rhombohedral GeSb2Se4 (R-3m, No. 166) by GGA-PBEsol => lattice constant a 3.868 angstrom, lattice constant c 38.02 angstrom
Ga2PBr, sheet by GGA-PBEsol => enthalpy of formation -0.35 eV/atom
A-type lutetium oxide (P-3m1, No. 164), (0001) slab, t_film = 5.7 Å by GGA-PBEsol => surface formation energy 0.87 J m-2
rhombohedral strontium subnitride (Sr2N) (R-3m, No. 166), (11-20) slab, t_film = 3.8 Å by r²SCAN (remark: doubtful: it includes the strain energy of another functional's geometry) => surface formation energy 0.49 J m-2